formula, space group, case, method, remark, result
4H-carborundum, -, "point defect Ni_Si, 4H polytype, charge +1, spin 1/2, on the hexagonal site of Si, about Cs symmetry, nucleus: C with 4 Si at 1.88 to 1.89 Å, 4.74 Å from the atom with the most spin, mean of 2 alike", DD-PBE0 on HSE06 geometries, -, isotropic ¹³C hyperfine coupling constant 6.95 MHz; b(¹³C) (where A∥ = a + 2b) 1.88 MHz; ∫(ρ↑ − ρ↓) dV over the atom's Voronoi cell 0.016 electrons
bare TiN(100), -, "bis(tert-butylimido)bis(dimethylamido)molybdenum adsorbed on a full inhibitor layer of 3-hexyne (bound by hexyne → C6H9* + ½ H2; 2.8 per nm²), less one molecule per cell,, 1.78 nm² cell", transition-state theory on rev-vdW-DF2//r2SCAN+rVV10, not checked against measurements; with estimated vibrations, Arrhenius E_des for intact molecular desorption at 250 °C 0.79 eV; log10 k_des (k_des in s⁻¹) for desorption of the intact molecule at 150 °C 10.3; log10 k_des (k_des in s⁻¹) for desorption of the intact molecule at 250 °C 12.1
β-Si₃N₄(0001) bearing 6.0 NH₂ groups and 6.0 NH groups per nm², -, "reaction N-H* + Hf(NEtMe)4 → N-Hf(NEtMe)3* + HNEtMe (first ligand exchange), 1.50 nm² supercell", RPBE//r2SCAN+rVV10, r2SCAN+rVV10 missed its lab check on barriers; includes a rearrangement after desorption, "overall reaction barrier, maximum energy rise from any state to a subsequent state, including product desorption 2.40 eV"
product complex of the gas-phase ligand exchange SiHCl3 + Al(N(CH3)2)3 → SiHCl2N(CH3)2 + Al(N(CH3)2)2Cl, -, spin singlet, PBE0-D3(BJ)//ωB97X-D3(BJ), not checked against measurements, "enthalpy minus the summed enthalpies of the isolated reactants, all at 298 K -169.7 kJ mol⁻¹"
gas-phase ion-pair formation e⁻ + SiHMe → SiMe⁺ + H⁻ + e⁻, -, -, PBE0-D3(BJ)//ωB97X-D3(BJ), not checked against measurements, thermochemical reaction threshold ΔE(0 K) 9.57 eV
a free-standing (111) film of 5 cation layers cut from brookite (Pbca) TiO2, -, "indexed on a 9.2 × 5.4 × 5.1 Å cell, bare", r2SCAN+rVV10, not checked against measurements, mean QTAIM charge of the cations in cation plane 1 from the surface (top and bottom averaged) 2.29 e; mean QTAIM charge of the cations in cation plane 2 from the surface (top and bottom averaged) 2.34 e; mean QTAIM charge of the cations in cation plane 3 from the surface (top and bottom averaged) 2.35 e
"polar orthorhombic (Pca21) ZrO2 with Gd on 6.25% of the cation sites, Ti on 3.12% of the cation sites and compensating vacancies on 1.56% of the O sites", -, "stress-free, one quasi-random Zr29Gd2TiO63 cell, lowest unconstrained path found for polarization reversal in 32 formula units", PBEsol, not checked against measurements, polarisation switching barrier 14.1 meV per formula unit
elemental silicon (Si), -, "point defect Cᵢ, charge -1, spin 1/2, about Cs symmetry, nucleus: Si with 4 Si at 2.32 to 2.36 Å, 3.68 Å from the atom with the most spin, mean of 2 alike", DD-PBE0 on HSE06 geometries, the isotropic part lacks core polarization, isotropic HFCC of ²⁹Si -19.3 MHz; ²⁹Si anisotropic HFCC A_aniso (A∥ = A_iso + 2A_aniso) -2.46 MHz
all-(111) fcc Cu/rock-salt TaN/fcc Cu junction with 7 atomic planes of Ta-terminated TaN, -, "lowest layer named first, shared in-plane supercell holding 13:9:13 surface cells, peak strain 1.5%, angle between close-packed rows across the lower interface 14°, across the upper 14°, metal on both sides oriented alike", r2SCAN, an idealized interface, interlayer distance from the underlying Cu to the TaN 2.11 Å; closest Cu-N approach between the lower Cu and the TaN 3.28 Å; closest Cu-Ta approach between the lower Cu and the TaN 2.55 Å
"Ru (0001), bare", -, "reaction C4H11OSi* + H2O → SiMe3(OMe) + OH* at a full inhibitor layer of methoxytrimethylsilane (bound by SiMe3(OMe) → SiC4H11O* + ½ H2; 2.5 per nm²), 1.57 nm² periodic slab, gas held at 10 Pa", transition-state theory on r2SCAN+rVV10, this method missed its lab check on layers' densities and losses; includes a rearrangement of the surface; some of the layer's molecules broke further as it was packed, "Arrhenius activation energy for reaction from the adsorbed state (250 °C) 0.82 eV; lg(A/s⁻¹) for the forward reaction of the adsorbed reactant, T = 250 °C 14.7; base-10 logarithm of the unimolecular rate constant from the adsorbed state in s⁻¹ at 250 °C 6.8"
saddle point for the gas-phase IrF₆ + N₂H₄ → Ir(NH₂NH)F₅ + HF protonolysis reaction, -, "doublet path, step 1 of 2", ωB97X-D3(BJ), spin-contaminated, d(H–F) for the bond formed by the reaction 0.99 Å; H-F Mayer bond order (bond formed by the reaction) 0.78
amorphous indium-zinc oxide (1:1 In:Zn), -, "O atom (bonded to 3 In; 3.84 Å from the defect) at interstitial H (charge -1; as H on metal; nearest metals Zn at 1.7 Å, In at 1.8 Å, Zn at 2.5 Å, In at 2.8 Å and Zn at 3.3 Å)", r2SCAN, such values missed their lab check; a learned potential made the glass; usually not the lowest form at this charge, NQCC C_Q for ¹⁷O 5.56 MHz; EFG asymmetry parameter η 0.30
cubic lithium aluminide (LiAl), Fd-3m, "anti-site disordering, degree of long-range order η = 0.00, 1 for perfect order, 0 for a random alloy, no lattice vibrations, isotropic average", r2SCAN + Kubo-Greenwood on PBEsol geometries, "not checked against measurements; a cell changed shape, which a film might not allow", electrical resistivity in the T → 0 limit 86.4 uOhm cm
low-density a-InGaZnO₄ (ρ = 4.75 g/cm³), -, "O atom (of a hydroxyl; neighbours Zn at 2.11 Å (which has 3 O), In at 2.16 Å (5 O), Ga at 2.28 Å (5 O); H at 0.965 Å; 0.97 Å from the defect) at interstitial H (charge -1; as a hydroxyl; nearest metals Zn at 2.6 Å, In at 2.7 Å, Ga at 2.7 Å, Zn at 2.8 Å and Ga at 2.9 Å)", HSE06 on r2SCAN geometries, "such values missed their lab check; a learned potential made the glass; metals trap two of the electrons, and in HSE06 such forms are almost never as stable as charge +1; includes a lasting rearrangement of the glass", NQCC C_Q for ¹⁷O -6.71 MHz; EFG asymmetry parameter η 0.68
α-cristobalite SiO2(101) with 4.9 single silanols per nm², -, "reaction Hf-O-H* + AlMe3 → Hf-O-AlMe2* + CH4 (next cycle's ligand exchange; following O-H* + HfCl4 → O-HfCl3* + HCl and then O-HfCl3* + H2O → O-HfCl2(OH)* + HCl and then O-HfCl2(OH)* + H2O → O-HfCl(OH)2* + HCl and then O-HfCl(OH)2* + H2O → O-Hf(OH)3* + HCl; the grafted Hf is bonded to one O and one OH of the surface), 1.63 nm² cell", ωB97M-V//r2SCAN+rVV10, not checked against measurements, "energy of adsorption before reaction, with negative values for bound states -1.57 eV; reaction energy from separated reactants to separated products -2.18 eV; reaction energy for the lowest-energy site found, between separated reactants and separated products -2.46 eV; product-complex energy relative to the separated reactants (products adsorbed, not yet desorbed) -2.31 eV; desorption energy of the gaseous product 0.13 eV"
monoclinic HfO2(010) between Pt(111) electrodes, -, Hf atom (bonded to 7 O at 2.05 to 2.22 Å; 5.3 Å into the monoclinic HfO2(010) from the electrode's outer plane) in a stack, r2SCAN ΔSCF, atoms' shifts narrowly missed their lab check; one small model of the interface; the oxide's binding energies are probably too high, shift in Hf 4f core-electron binding energy (CEBE) on going from HfF₄ gas (vacuum-level zero) to the solid (Fermi-level zero) -9.05 eV